{"formula": "C15b Cu4MgSn", "case": "Pd_{Cu} defect, 1 in 16", "xc": "DFT (PBE)", "DOS within ~0.4 eV of E_F [states/eV per atom]": 0.253}
{"formula": "monoclinic AgAl3", "sg": "C2/m", "xc": "PBE+D3(BJ)", "DOS within ~0.2 eV of E_F [states/eV per atom]": 0.335}
{"formula": "NiPt", "sg": "R-3m", "case": "(10-10) surface, 6.3 Å film", "xc": "DFT (PBE)", "DOS within ~0.2 eV of E_F [states/eV per atom]": 1.681, "spin polarization near the Fermi level [%]": -54.60, "largest on-site spin moment [μ_B]": 0.871}
{"formula": "trigonal CN2V2Zr(11-20) surface", "sg": "P3m1", "case": "9.1 Å film", "xc": "DFT (r2SCAN)", "DOS within ~0.2 eV of E_F [states/eV per atom]": 0.495}
{"formula": "monoclinic NbS7SeW3", "sg": "Pm", "case": "V_{S}^{0} defect (site 7 of 7), 24-atom cell", "xc": "optB88-vdW", "DOS within ~0.4 eV of E_F [states/eV per atom]": 0.212}
{"formula": "Mo5W2", "case": "(001)-oriented film, about 10 Å thick ({411} on the underlying cubic axes), with Ru for the outermost Mo", "xc": "DFT (PBE)", "average nearest-neighbour interatomic distance [Å]": 2.625, "out-of-plane distance between the outermost atoms [Å]": 9.083, "separation between a replacement atom and the closest atom in the rest of the thin film [Å]": 2.551}
{"formula": "orthorhombic CoFe2", "sg": "Fmmm", "xc": "DFT (PBEsol)", "mean Fermi speed [10⁵ m/s]": 3.542, "spin polarization near the Fermi level [%]": -29.65, "largest on-site spin moment [μ_B]": 2.433}
{"formula": "rhombohedral AuInSeTe", "sg": "R3m", "xc": "PBEsol+D3(BJ)", "remark": "doubtful", "DOS within ~0.2 eV of E_F [states/eV per atom]": 0.234, "mean Fermi speed [10⁵ m/s]": 4.303}
{"formula": "trigonal As2GaIn2Sb", "sg": "P3m1", "xc": "DFT-LDA", "remark": "doubtful: it includes the strain energy of another functional's geometry", "ΔE_f [eV per atom]": -0.1}
{"formula": "HfSSe", "case": "two-dimensional structure", "xc": "DFT (r2SCAN)", "calculated band gap [eV]": 0.9}
{"formula": "monoclinic As4GaIn5PSb", "sg": "Pm", "xc": "MACE-MPA-0 (machine-learned potential)", "bulk modulus K [GPa]": 50}
{"formula": "tetragonal ordered Sn0.5Ge0.5O2(100) surface", "sg": "P-421m", "case": "9.2 Å film", "xc": "RPBE", "CBM depth below vacuum [eV]": 6.1}
{"formula": "rock-salt lanthanum arsenide", "sg": "Fm-3m", "case": "Zr_{La} defect, 1 in 27", "xc": "revPBE", "remark": "doubtful: it includes the strain energy of another functional's geometry", "energy of substitution [eV]": 1.1}
{"formula": "orthorhombic ordered In0.8Ga0.2P", "sg": "Imm2", "xc": "DFT (PBE)", "remark": "doubtful: it includes the strain energy of another functional's geometry", "ΔE_f [eV per atom]": -0.2}
{"formula": "tetragonal ordered PbZr0.5Ti0.5O3", "sg": "I4mm", "case": "vanadium replacing zirconium, 1 in 4", "xc": "DFT (PBE)", "M_tot per cell [μ_B]": 1, "largest on-site spin moment [μ_B]": 1.006}
{"formula": "trigonal GeSb2Sc2Te7", "sg": "P3m1", "case": "I_{Te} defect (site 3 of 7), 1 in 21", "xc": "DFT-LDA", "remark": "doubtful: it includes the strain energy of another functional's geometry", "energy of substitution [eV]": -0.6}
{"formula": "tetragonal BaO6PbTi2", "sg": "I4mm", "xc": "MACE-MPA-0 (machine-learned potential)", "remark": "doubtful: it relaxed to a cell whose proportions differ from the given one's by over 8%", "volume per atom [Å³ per atom]": 14}
{"formula": "Ge5Si", "sg": "Imm2", "xc": "PET-MAD-S 1.6 (machine-learned potential)", "volume per atom [Å³ per atom]": 22}
{"formula": "tetragonal ordered ZnS0.5Se0.5", "sg": "P-4m2", "case": "V_{Zn}^{0} defect, 32-atom cell", "xc": "DFT (PBE)", "avg. 1NN radial relaxation around the defect (+ outward, − inward) [Å]": -0.073, "max. displacement of host atoms [Å]": 0.155}
{"formula": "monoclinic ordered Ge0.25Si0.75O2", "sg": "P2/m", "case": "O_{i}^{0} defect, 48-atom cell", "xc": "DFT (PBE)", "max. displacement of host atoms [Å]": 0.379}
{"formula": "trigonal GeSeSn2Te2(11-20) surface", "sg": "P3m1", "case": "6.4 Å film", "xc": "DFT (PBEsol)", "surface energy per unit area [J/m2]": 0.4}
{"formula": "W2SSe3", "sg": "P-3m1", "case": "P substituting for S, 16.7% P", "xc": "optB88-vdW", "remark": "doubtful", "M_tot per cell [μ_B]": 0.122, "largest on-site spin moment [μ_B]": 0.019}
{"formula": "R8 germanium", "case": "H_{i}^{0} defect, under +1% of biaxial strain in the (0001) plane, 32-atom cell", "xc": "DFT (PBE)", "DOS within ~0.4 eV of E_F [states/eV per atom]": 0.217}
{"formula": "cubic Laves phase Pt2Sr", "case": "Zr_{Sr} defect, 1 in 8", "xc": "revTPSS", "DOS within ~0.4 eV of E_F [states/eV per atom]": 0.596}